InGaZnO₄ in the amorphous phase, Ga atom (bonded to 4 O; 3.22 Å from the defect) at interstitial H (charge -1; as a hydroxyl; nearest metals Zn at 2.3 Å, Ga at 2.3 Å, In at 2.6 Å, Ga at 2.7 Å and Ga at 3.2 Å) by DFT (r2SCAN) (remark: not checked against measurements; a learned potential made the glass; it may ionize in a larger cell; metals trap two of the electrons, and in HSE06 such forms are almost never as stable as charge +1; includes a lasting rearrangement of the glass; without the cell's charged background, about 0.2 eV higher per unit of positive charge; with the core hole its sign may differ) => initial-state Ga 1s binding-energy shift (relative to its element's mean in the defect-free film) 0.29 eV, initial-state Ga 1s binding-energy shift (relative to the same atom without the defect) -0.35 eV
amorphous In-Ga-Zn oxide (In:Ga:Zn = 1:3:2), Ga atom (with a share of the trapped electrons; neighbours O at 1.85, 1.89 and 1.95 Å; nearest metal Ga at 2.54 Å; 2.38 Å from the defect) at interstitial H (charge -1; as a hydroxyl; nearest metals Ga at 2.4 Å, In at 2.7 Å, In at 2.8 Å, Ga at 3.1 Å and Zn at 3.4 Å) by DFT (r2SCAN) (remark: not checked against measurements; a learned potential made the glass; metals trap two of the electrons, and in HSE06 such forms are almost never as stable as charge +1; without the cell's charged background, about 0.2 eV higher per unit of positive charge; with the core hole its sign may differ) => initial-state Ga 1s binding-energy shift (relative to its element's mean in the defect-free film) -0.06 eV, initial-state Ga 1s binding-energy shift (relative to the same atom without the defect) 0.20 eV
amorphous In-Ga-Zn oxide (In:Ga:Zn = 2:3:1), Ga atom (bonded to 4 O; 3.48 Å from the defect) at interstitial H (charge -1; as a hydroxyl; nearest metals Ga at 2.5 Å, Ga at 2.7 Å, In at 2.8 Å, In at 3.0 Å and Ga at 3.2 Å) by DFT (r2SCAN) (remark: not checked against measurements; a learned potential made the glass; it may ionize in a larger cell; metals trap two of the electrons, and in HSE06 such forms are almost never as stable as charge +1; without the cell's charged background, about 0.2 eV higher per unit of positive charge; with the core hole its sign may differ) => initial-state Ga 1s binding-energy shift (relative to its element's mean in the defect-free film) -0.01 eV, initial-state Ga 1s binding-energy shift (relative to the same atom without the defect) -0.13 eV
Ga₂O₃ in the amorphous phase, Ga atom (bonded to 5 O; 3.87 Å from the defect) at interstitial H (charge -1; as a hydroxyl; nearest metals Ga at 2.6 Å, Ga at 2.6 Å, Ga at 2.8 Å, Ga at 2.9 Å and Ga at 3.1 Å) by DFT (r2SCAN) (remark: not checked against measurements; a learned potential made the glass; metals trap two of the electrons, and in HSE06 such forms are almost never as stable as charge +1; includes a lasting rearrangement of the glass; without the cell's charged background, about 0.2 eV higher per unit of positive charge; with the core hole its sign may differ) => initial-state Ga 1s binding-energy shift (relative to its element's mean in the defect-free film) 0.10 eV, initial-state Ga 1s binding-energy shift (relative to the same atom without the defect) 0.07 eV
amorphous gallium-zinc oxide (1:1 Ga:Zn), Ga atom (bonded to 6 O; to 5 O without the defect; 3.49 Å from the defect) at an O vacancy (charge +2; the missing O was bonded to 1 Ga and 2 Zn; nearest metals Ga at 1.8 Å, Zn at 2.1 Å, Zn at 2.2 Å, Ga at 3.2 Å and Zn at 3.5 Å) by DFT (r2SCAN) (remark: not checked against measurements; a learned potential made the glass; without the cell's charged background, about 0.2 eV higher per unit of positive charge; with the core hole its sign may differ) => initial-state Ga 1s binding-energy shift (relative to its element's mean in the defect-free film) -0.12 eV, initial-state Ga 1s binding-energy shift (relative to the same atom without the defect) 0.00 eV
amorphous gallium-zinc oxide (5:1 Ga:Zn), Ga atom (bonded to 4 O; 3.39 Å from the defect) at interstitial H (charge +1; as a hydroxyl; nearest metals Ga at 2.4 Å, Ga at 2.6 Å, Ga at 2.6 Å, Ga at 2.8 Å and Ga at 3.4 Å) by DFT (r2SCAN) (remark: not checked against measurements; a learned potential made the glass; includes a lasting rearrangement of the glass; without the cell's charged background, about 0.2 eV higher per unit of positive charge; with the core hole its sign may differ) => initial-state Ga 1s binding-energy shift (relative to its element's mean in the defect-free film) -0.39 eV, initial-state Ga 1s binding-energy shift (relative to the same atom without the defect) -0.04 eV
amorphous In-Ga-Zn oxide (In:Ga:Zn = 1:1:2), Ga atom (bonded to 4 O; 3.97 Å from the defect) at an O vacancy (charge 0; the missing O was bonded to 2 Ga and 1 Zn; nearest metals Ga at 1.5 Å, Ga at 1.8 Å, Ga at 3.2 Å, Zn at 3.3 Å and Zn at 3.4 Å) by DFT (r2SCAN) (remark: not checked against measurements; a learned potential made the glass; includes a lasting rearrangement of the glass; with the core hole its sign may differ) => initial-state Ga 1s binding-energy shift (relative to its element's mean in the defect-free film) -0.21 eV, initial-state Ga 1s binding-energy shift (relative to the same atom without the defect) -0.03 eV
amorphous In-Ga oxide (In:Ga = 1:1), Ga atom (bonded to 4 O; 3.05 Å from the defect) at interstitial H (charge -1; as H on metal; nearest metals Ga at 1.7 Å, Ga at 2.2 Å, In at 2.3 Å, In at 2.9 Å and Ga at 3.1 Å) by DFT (r2SCAN) (remark: not checked against measurements; a learned potential made the glass; usually not the lowest form at this charge; includes a lasting rearrangement of the glass; without the cell's charged background, about 0.2 eV higher per unit of positive charge; with the core hole its sign may differ) => initial-state Ga 1s binding-energy shift (relative to its element's mean in the defect-free film) -0.12 eV, initial-state Ga 1s binding-energy shift (relative to the same atom without the defect) -0.01 eV